Simulation summary

DFT (PBE) run on Mg3ZnO4 (R-3m) finished: atomic volume = 9.8 Å^3/atom
DFT (PBEsol) run on Li2AgAl (F-43m), neutral Li-site vacancy (V_Li) (next to 4 Ag and 4 Li), 32-atom cell finished: average DOS within approximately ±0.4 eV of the Fermi level = 0.341 states/eV per atom
PET-OMat-S+D3(BJ) (machine-learned potential) run on BiSbTeSe2 (R3m) finished: atomic volume = 29.1 Å^3/atom
DFT (PBEsol) run on HfZrCN (P4/mmm), (110) slab, 9.2 Å film finished: average DOS within approximately ±0.2 eV of the Fermi level = 0.187 states/eV per atom